| Crystal | Case | Functional | Remark | Result |
|---|---|---|---|---|
| amorphous mixed oxide of indium, gallium and zinc in the atomic proportions 2:1:3 | H atom (neighbours Zn at 1.87 Å (which has 4 O), In at 1.88 Å (5 O), Zn at 2.08 Å (4 O), Zn at 2.17 Å (4 O); nearest O at 2.35 and 2.40 Å) at interstitial H (charge -1; as H on metal; nearest metals Zn at 1.9 Å, In at 1.9 Å, Zn at 2.1 Å, Zn at 2.2 Å and In at 3.4 Å) | r2SCAN | such values missed their lab check, which had only other elements; a learned potential made the glass; usually not the lowest form at this charge; includes a lasting rearrangement of the glass | electric quadrupole coupling constant C_Q of the ²H nucleus -0.026 MHz; electric field gradient asymmetry parameter 0.75 |
| gaseous WH2Cl3 | name: trichlorodihydridotungsten | binary-encounter-Bethe (BEB) theory on G0W0 levels//ωB97X-D3(BJ) | not checked against measurements; a structure keeps a stray imaginary mode | total electron-impact ionization cross section at 10 eV 0.130 Å²; total electron-impact ionization cross section at 12 eV 0.506 Å²; total electron-impact ionization cross section at 15 eV 2.43 Å²; total electron-impact ionization cross section at 20 eV 6.65 Å²; total electron-impact ionization cross section at 30 eV 11.9 Å²; total electron-impact ionization cross section at 50 eV 15.7 Å² |